HSE run on zinc imide (P2_13, cubic) finished: calculated least direct gap = 3.38 eV
r²SCAN run on half-Heusler TiPtSn (F-43m) finished: density = 10.14 g/cm³, energy above competing phases = -260 meV/atom, cohesive energy = 5.48 eV/atom
r²SCAN run on lanthanum sulfide bromide (P-62m, hexagonal) finished: energy of formation = -2.3 eV per atom
r²SCAN run on CaCu2Cd3 (P6/mmm, hexagonal) finished: volume = 20 Å³ per atom
r2SCAN+rVV10 run on LiInI (I4/mmm, tetragonal) finished: volume = 28 Å³ per atom
r2SCAN+rVV10 run on NaLiRa2F6 (Fm-3m, cubic) finished: volume = 14 Å³ per atom
r2SCAN+D4 run on GaSe (P-3m1) finished: calculated band gap = 1.3 eV [experiment: GaSe (ε): band gap = 2.0 eV (298 K, direct)]
r²SCAN run on Li2CaTi2N4 (I4_1/acd, tetragonal) finished: density = 2.93 g/cm³, cohesive energy = 5.09 eV/atom
r2SCAN+rVV10 run on LiLu2CuTe4 (P-1) finished: density = 7.01 g/cm³, cohesive energy = 4.28 eV/atom
r²SCAN run on La2PI2 (P-3m1, trigonal) finished: mean plasma frequency within the layers in r2SCAN = 3.29 eV
the Bethe-Salpeter equation (on r2SCAN's bands) run on Hg2(OH)F3·H2O (Pm, monoclinic) finished: binding energy of the lowest singlet exciton by the Bethe-Salpeter equation = 0.705 eV, height of the first bright exciton above the lowest singlet = 474 meV, total oscillator strength of the first bright exciton = 0.10 per nm³, best-polarised oscillator strength of the first bright exciton = 0.3 per nm³, height of the lowest singlet exciton above the lowest triplet = 220.0 meV
r²SCAN run on LiScZrAl3 (R-3m, rhombohedral) (remark: the magnetic order is undecided) finished: net moment = 0.2 μB per atom